Computed values

| crystal | space group | functional | result | experimental value |
|---|---|---|---|---|
| D03-ordered Fe$_3$Co | - | r²SCAN | largest local moment 2.87 μB; magnetization 2.48 T; absolute spin polarisation at the Fermi level 21 %; energy by which FM order is favored over the best competing order 309 meV per magnetic atom | Fe3Co (phase not stated): saturation magnetisation 2.504 T (298 K) |
| lithium strontium aluminum fluoride | P-31c, #163 | r²SCAN | E$_f$ -3.87 eV per atom | - |
| Hg$_3$Te$_2$I$_2$ | Imma, #74 | HSE | theoretical bandgap 2.08 eV | Hg3Te2I2 (C2/c): band gap 1.93 eV (direct) |
| Li2Cr3V2S8 | P-3m1 | the learned potential PET-OMATPES, at its own relaxed structure and not DFT's | MLIP-relaxed volume 17.22 Å^3/atom; E$_{form}$ (relaxed and evaluated with an ML potential) -1.233 eV per atom; energy above hull (E$_{hull}$) from relaxation with only a machine learning interatomic potential 41 meV/atom | - |